Simulation summary

| Formula | Case | Functional | Remark | Result |
|---|---|---|---|---|
| gaseous RuF5 | p = 10 Pa, p(N2) = 100 Pa | unimolecular rate theory on ωB97M(2)//PBE0-D3(BJ) | the same calculation in ωB97M-V missed its lab check on main-group rates; the vapour is mostly oligomers, which may decompose faster; faster routes may be missing | upper-limit log10 rate (s⁻¹) of monomer-mediated one-step unimolecular decomposition, all channels, at 100 °C -25.4; upper-limit log10 rate (s⁻¹) of monomer-mediated one-step unimolecular decomposition, all channels, at 200 °C -15.0; upper-limit log10 rate (s⁻¹) of monomer-mediated one-step unimolecular decomposition, all channels, at 300 °C -8.5; upper-limit log10 rate (s⁻¹) of monomer-mediated one-step unimolecular decomposition, all channels, at 400 °C -4.1; temperature at which an upper bound on the total one-step unimolecular decomposition rate by way of monomers reaches 0.01 s⁻¹ 480 °C |
| gaseous CuI | p = 10 Pa, p(N2) = 100 Pa | unimolecular rate theory on ωB97M-V//PBE0-D3(BJ) | this method missed its lab check on main-group rates; the vapour is mostly oligomers, which may decompose faster; faster routes may be missing | upper-limit log10 rate (s⁻¹) of monomer-mediated one-step unimolecular decomposition, all channels, at 100 °C -45.9; upper-limit log10 rate (s⁻¹) of monomer-mediated one-step unimolecular decomposition, all channels, at 200 °C -33.1; upper-limit log10 rate (s⁻¹) of monomer-mediated one-step unimolecular decomposition, all channels, at 300 °C -24.7; upper-limit log10 rate (s⁻¹) of monomer-mediated one-step unimolecular decomposition, all channels, at 400 °C -18.9 |
| gaseous ScCl3 | p = 10 Pa, p(N2) = 100 Pa | unimolecular rate theory on PBE0-D3(BJ) | the same calculation in ωB97M-V missed its lab check on main-group rates; the vapour is mostly oligomers, which may decompose faster; faster routes may be missing | upper-limit log10 rate (s⁻¹) of monomer-mediated one-step unimolecular decomposition, all channels, at 100 °C -61.5; upper-limit log10 rate (s⁻¹) of monomer-mediated one-step unimolecular decomposition, all channels, at 200 °C -44.3; upper-limit log10 rate (s⁻¹) of monomer-mediated one-step unimolecular decomposition, all channels, at 300 °C -33.3; upper-limit log10 rate (s⁻¹) of monomer-mediated one-step unimolecular decomposition, all channels, at 400 °C -25.5 |
| gaseous RhCl3 | 10 Pa in 100 Pa of N2 | unimolecular rate theory on r2SCAN-D4//PBE0-D3(BJ) | the same calculation in ωB97M-V missed its lab check on main-group rates; the vapour is mostly oligomers, which may decompose faster; faster routes may be missing; the fastest channel needs a change of spin, so may be far slower; a ground state's spin is unsure | upper-limit log10 rate (s⁻¹) of monomer-mediated one-step unimolecular decomposition, all channels, at 100 °C -24.5; upper-limit log10 rate (s⁻¹) of monomer-mediated one-step unimolecular decomposition, all channels, at 200 °C -15.5; upper-limit log10 rate (s⁻¹) of monomer-mediated one-step unimolecular decomposition, all channels, at 300 °C -9.7; upper-limit log10 rate (s⁻¹) of monomer-mediated one-step unimolecular decomposition, all channels, at 400 °C -5.8; temperature at which an upper bound on the total one-step unimolecular decomposition rate by way of monomers reaches 0.01 s⁻¹ 595 °C |